bare Ru(0001), reaction Ru(EtCp)2 → C14H17Ru* + H* (by C-H scission; Ru(EtCp)2 = bis(ethylcyclopentadienyl)ruthenium) at a full inhibitor layer of 3-hexyne (bound by hexyne → C6H9* + ½ H2; 3.2 per nm²), less one molecule per cell,, 1.57 nm² cell, gas at 10 Pa
functional: transition-state theory on optB88-vdW//r2SCAN+rVV10
remark: not checked against measurements; with estimated vibrations
Arrhenius activation energy E_a with the adsorbed state as initial state, T = 250 °C: 0.83 eV
decadic logarithm of the rate coefficient in s⁻¹ for reaction out of the adsorbed state at 250 °C: 4.8
lg(k_rev/s⁻¹), T = 250 °C: 7.7
base-10 logarithm of the reactive sticking coefficient, 250 °C: -5.5

amorphous SiO₂ film surface with an areal OH density of 4.1/nm², reaction O-H* + Ru(dmbd)(CO)3 → O-Ru(CO)3(dmbd·H)* (Ru(dmbd)(CO)3 = tricarbonyl(2,3-dimethylbutadiene)ruthenium) at a full inhibitor layer of acetic acid (bound by AcOH + OH* → C2H3O2* + H2O; 3.4 per nm²), less one molecule per cell,, 1.45 nm² surface unit cell, gas-phase pressure of 10 Pa
functional: transition-state theory on r2SCAN+rVV10
remark: not checked against measurements; one patch of a glass that a learned potential made; the slab has a lower form; with estimated vibrations
Arrhenius activation energy E_a with the adsorbed state as initial state, T = 250 °C: 1.34 eV
log10 of the first-order pre-exponential factor for reaction of the adsorbed species in s⁻¹ at 250 °C: 12.7
decadic logarithm of the rate coefficient in s⁻¹ for reaction out of the adsorbed state at 250 °C: -0.2
lg(k_rev/s⁻¹), T = 250 °C: 2.4
log10 of the gross forward rate per site in s⁻¹ at 250 °C, not corrected for the reverse reaction: -8.5

clean TiN(100) surface, reaction MoO2Cl2 → MoO2Cl* + Cl* at a full inhibitor layer of 3-hexyne (bound by hexyne → C6H9* + ½ H2; 2.8 per nm²), less one molecule per cell,, 1.78 nm² surface unit cell, gas-phase pressure of 10 Pa
functional: transition-state theory on optB88-vdW//r2SCAN+rVV10
remark: not checked against measurements; its electronic state is in doubt; with estimated vibrations
Arrhenius activation energy E_a with the adsorbed state as initial state, T = 400 °C: 0.69 eV
decadic logarithm of the rate coefficient in s⁻¹ for reaction out of the adsorbed state at 400 °C: 8.0
log10 of the gross forward rate per site in s⁻¹ at 400 °C, not corrected for the reverse reaction: 4.2

clean Mo(110) surface, reaction HfCl4 → HfCl3* + Cl* at a full inhibitor layer of butanal (bound by butanal → C4H7O* + ½ H2; 5.9 per nm²), 1.54 nm² surface unit cell, gas-phase pressure of 10 Pa
functional: transition-state theory on r2SCAN+rVV10
remark: not checked against measurements; from a constrained structure, not a true saddle; includes a rearrangement of the surface; the top may be a constrained point on the way into the layer; with estimated vibrations
Arrhenius activation energy E_a with the adsorbed state as initial state, T = 250 °C: 0.77 eV
log10 of the first-order pre-exponential factor for reaction of the adsorbed species in s⁻¹ at 250 °C: 12.8
decadic logarithm of the rate coefficient in s⁻¹ for reaction out of the adsorbed state at 250 °C: 5.5
log10 of the gross forward rate per site in s⁻¹ at 250 °C, not corrected for the reverse reaction: -3.1

amorphous HfO₂ film surface with an areal OH density of 6.7/nm², reaction OH* + MeSH → SMe* + H2O (MeSH = methanethiol), 1.19 nm² surface unit cell, gas-phase pressure of 10 Pa
functional: transition-state theory on HSE06-D3(BJ)//r2SCAN+rVV10
remark: r2SCAN+rVV10 missed its lab check on sticking probabilities; an unconfirmed saddle; one patch of a glass that a learned potential made; the saddle may be that of another motion; with estimated vibrations
Arrhenius activation energy E_a with the adsorbed state as initial state, T = 250 °C: 0.42 eV
decadic logarithm of the rate coefficient in s⁻¹ for reaction out of the adsorbed state at 250 °C: 9.4
base-10 logarithm of the reactive sticking coefficient, 250 °C: -0.9

amorphous Si₃N₄ surface with 4.3 NH₂ nm⁻² and 4.3 NH nm⁻², reaction N-H* + HfCl4 → N-HfCl3* + HCl at a full inhibitor layer of 2,2,6,6-tetramethyl-3,5-heptanedione (enol) (bound by Hthd + NH2* → C11H19O2* + NH3; 1.7 per nm²), less one molecule per cell,, 1.16 nm² surface unit cell, gas-phase pressure of 10 Pa
functional: transition-state theory on rev-vdW-DF2//r2SCAN+rVV10
remark: not checked against measurements; its edge-sharing tetrahedra may be unusually reactive; one patch of a glass that a learned potential made; the reference layer relaxed to a lower form; the slab has a lower form; with estimated vibrations
Arrhenius activation energy E_a with the adsorbed state as initial state, T = 250 °C: 1.16 eV
decadic logarithm of the rate coefficient in s⁻¹ for reaction out of the adsorbed state at 250 °C: 1.9
lg(k_rev/s⁻¹), T = 250 °C: 10.0
−k_B d ln k_des/d(1/T) of the gaseous product at 250 °C: 0.35 eV
log10 k_des (k_des in s⁻¹) for the gaseous product at 250 °C: 12.4
base-10 logarithm of the reactive sticking coefficient, 250 °C: -0.3

clean Cu(111) surface, reaction [C6H5S]* + Hf(NMe2)4 → NMe2* + [C6H5S]Hf(NMe2)3 (Hf(NMe2)4 = tetrakis(dimethylamido)hafnium) at a full inhibitor layer of benzenethiol (bound by PhSH → C6H5S* + ½ H2; 5.4 per nm²), 1.48 nm² surface unit cell, gas-phase pressure of 10 Pa
functional: transition-state theory on r2SCAN+rVV10
remark: not checked against measurements; a lower path may exist; an inhibitor lifts off the surface, over an unknown barrier; from a constrained structure, not a true saddle; with estimated vibrations
Arrhenius activation energy E_a with the adsorbed state as initial state, T = 250 °C: 10.52 eV
log10 of the first-order pre-exponential factor for reaction of the adsorbed species in s⁻¹ at 250 °C: 9.9
decadic logarithm of the rate coefficient in s⁻¹ for reaction out of the adsorbed state at 250 °C: -91.5
base-10 logarithm of the reactive sticking coefficient, 250 °C: -105.4

clean W(110) surface, reaction HfCp(NMe2)3 → C11H22HfN3* + H* (by C-H scission; HfCp(NMe2)3 = (cyclopentadienyl)tris(dimethylamido)hafnium) at a full inhibitor layer of butanoic acid (bound by nPrCOOH → C4H7O* + O* + ½ H2; 4.0 per nm²), 1.48 nm² surface unit cell, gas-phase pressure of 10 Pa
functional: transition-state theory on rev-vdW-DF2//r2SCAN+rVV10
remark: not checked against measurements; with estimated vibrations
Arrhenius activation energy E_a with the adsorbed state as initial state, T = 250 °C: 0.85 eV
decadic logarithm of the rate coefficient in s⁻¹ for reaction out of the adsorbed state at 250 °C: 0.0
base-10 logarithm of the reactive sticking coefficient, 250 °C: -11.8

amorphous Al₂O₃ film surface with an areal OH density of 7.2/nm², reaction [C5H7O2]* + Mo(CO)6 → [C5H7O2]Mo(CO)5* + CO at a full inhibitor layer of acetylacetone (enol) (bound by Hacac + OH* → C5H7O2* + H2O; 3.6 per nm²), less one molecule per cell,, 1.11 nm² surface unit cell, gas-phase pressure of 10 Pa
functional: transition-state theory on optB88-vdW//r2SCAN+rVV10
remark: not checked against measurements; one patch of a glass that a learned potential made; the slab has a lower form; with estimated vibrations
Arrhenius activation energy E_a with the adsorbed state as initial state, T = 250 °C: 1.25 eV
decadic logarithm of the rate coefficient in s⁻¹ for reaction out of the adsorbed state at 250 °C: 1.3
lg(k_rev/s⁻¹), T = 250 °C: 8.0
base-10 logarithm of the reactive sticking coefficient, 250 °C: -10.0

amorphous Ta₂O₅ film surface with an areal OH density of 4.7/nm², reaction O-H* + Ru(dmbd)(CO)3 → O-Ru(CO)3(dmbd·H)* (Ru(dmbd)(CO)3 = tricarbonyl(2,3-dimethylbutadiene)ruthenium), 1.27 nm² surface unit cell, gas-phase pressure of 10 Pa
functional: transition-state theory on optB88-vdW//r2SCAN+rVV10
remark: r2SCAN+rVV10 missed its lab check on sticking probabilities; a lower path may exist; one patch of a glass that a learned potential made; the slab has a lower form
Arrhenius activation energy E_a with the adsorbed state as initial state, T = 250 °C: 0.86 eV
decadic logarithm of the rate coefficient in s⁻¹ for reaction out of the adsorbed state at 250 °C: 3.6
lg(k_rev/s⁻¹), T = 250 °C: 4.7
log10 of the gross forward rate per site in s⁻¹ at 250 °C, not corrected for the reverse reaction: 1.1

hydroxylated m-ZrO₂(1̄11) surface (4.5 bridging OH/nm²), reaction C4H12NSi* + H2 → C4H13NSi + H* at a full inhibitor layer of bis(dimethylamino)dimethylsilane (bound by SiMe2(NMe2)2 + H* → SiC4H12N* + C2H7N; 2.3 per nm²), 1.33 nm² surface unit cell, gas-phase pressure of 10 Pa
functional: transition-state theory on rev-vdW-DF2//r2SCAN+rVV10
remark: r2SCAN+rVV10 missed its lab check on layers' densities and losses; a higher saddle may lie on the way
Arrhenius activation energy E_a with the adsorbed state as initial state, T = 250 °C: 1.80 eV
decadic logarithm of the rate coefficient in s⁻¹ for reaction out of the adsorbed state at 250 °C: -5.8
base-10 logarithm of the reactive sticking coefficient, 250 °C: -20.5

bare Pt(111), reaction MoCp2H2 → C10H11Mo* + H* (by C-H scission; MoCp2H2 = bis(cyclopentadienyl)dihydridomolybdenum), 1.07 nm² cell, gas at 10 Pa
functional: transition-state theory on optB88-vdW//r2SCAN+rVV10
remark: r2SCAN+rVV10 missed its lab check on sticking probabilities; its electronic state is in doubt; the adsorbed molecule has a nearly broken bond; with estimated vibrations
Arrhenius activation energy E_a with the adsorbed state as initial state, T = 250 °C: 0.64 eV
decadic logarithm of the rate coefficient in s⁻¹ for reaction out of the adsorbed state at 250 °C: 7.5